Simulation summary

r2SCAN+U gives LiCoVO4 (space group C2/c) a volume per atom of 10.0 Å³ per atom.

r2SCAN meta-GGA predicts that Mg3Zn2O5 (space group I4/mmm) has a volume per atom of 12.1 Å³ per atom.

r2SCAN+U gives CoMnO2(BO3) (space group P21/c) a volume per atom of 9.1 Å³ per atom.

r2SCAN+U gives Fe7RuO12 (space group R3) a volume per atom of 10.2 Å³ per atom.

r2SCAN+U gives Sr6LaCuAl4Os4O24 (space group P1) a volume per atom of 11.4 Å³ per atom.

r2SCAN meta-GGA predicts that TiWN3 (space group C2/c) has a volume per atom of 11.0 Å³ per atom.

r2SCAN+rVV10 gives AgBiRuO4 (space group P1) a volume per atom of 13.2 Å³ per atom.

r2SCAN meta-GGA predicts that Er2Ga3N5 (space group Pca21) (spin-paired calculation) has a volume per atom of 13.0 Å³ per atom.

r2SCAN+rVV10 predicts that Ba4TeS5 (space group C2/m) has a volume per atom of 31.6 Å³ per atom.

r2SCAN+rVV10 gives MgMnFeS3 (space group Cc) a volume per atom of 20.9 Å³ per atom.

r2SCAN meta-GGA predicts that PrZn3MnN4 (space group P21/m) has a volume per atom of 12.4 Å³ per atom.

r2SCAN meta-GGA predicts that GdFe3Si2 (space group P63/mmc) has a volume per atom of 15.2 Å³ per atom.